Simulation summary

DFT-PBEsol predicts that rhombohedral Cd₃ZnS₂Se₂ [R3m] (-3% biaxial strain in the (11-20) plane) has a hole mass (harmonic mean over directions) of 0.235 m_e, an energy relative to the unstrained cell of 13.13 meV/atom and a mean in-plane stress, positive in tension of -2.619 GPa.